Computed values

At the DFT (r2SCAN) level, BaAg2GaAl (Imm2) shows an electric field gradient V<sub>zz</sub> at Ba of -3.15 ×10²¹ V/m², an EFG asymmetry parameter η at the Ba site of 0.57, an absolute value of eQV_zz/h at the barium nucleus of 17.9 MHz, a highest ν<sub>NQR</sub>(Ba) of 9.45 MHz, an electric field gradient V<sub>zz</sub> at Ga of -4.27 ×10²¹ V/m² and an EFG asymmetry parameter η at the Ga site of 0.04.